DFT results

vanadium disilicide (#139), neutral antisite vanadium on the silicon sublattice, supercell of 27 atoms
functional: OFR2
density of electronic states g(E) within roughly 0.4 eV on either side of the Fermi level: 0.479 states/eV per atom

copper germanium sulfide (#44), (100) surface plane, slab thickness = 7.5 Å
functional: N12
electron affinity (EA): 4.8 eV

Sn5Ge9 (#44)
functional: DFT-LDA
density of electronic states g(E) within roughly 0.4 eV on either side of the Fermi level: 0.093 states/eV per atom

Mg2GeSiO6 (#14), (010) surface plane, slab thickness = 7.6 Å
functional: HSE
nearest-neighbor distance averaged over all atoms: 1.798 Å
extent of the slab's atomic coordinates along the surface normal: 7.049 Å
minimum interatomic distance: 1.653 Å